At the DFT-r2SCAN level, Co₃Sn₂Ti₂ (R3m) (remark: the magnetic order is undecided) shows a net magnetization of 0.00 μB/atom. According to DFT-PBEsol, B2 CoFe has a net magnetization of 2.23 μB/atom. Experimentally, CoFe (Pm-3m) has a saturation moment per atom of 2.5 μB (0 K). At the r2SCAN+rVV10 level, HgZn2S3 (Fdd2) shows a net magnetization of 0.00 μB/atom. At the DFT-r2SCAN level, Ba₃MgO₈Si₂ (P3̄m1) shows a net magnetization of 0.00 μB/atom.